Simulation summary

Task: estimate the r2SCAN+rVV10 result for calcium and zirconium co-doped GaN, hexagonal BN-like polymorph with planarity enforced, 16.7% and 16.7% of cation sites respectively (ε$_{xx}$ = ε$_{yy}$ = +2% referred to the wurtzite phase's (0001) plane, one SQS realization, Ga$_{32}$Ca$_8$Zr$_8$N$_{48}$).
Answer: effective coordination number (ECN) of N 3.3 and mean N bond length 1.980 angstrom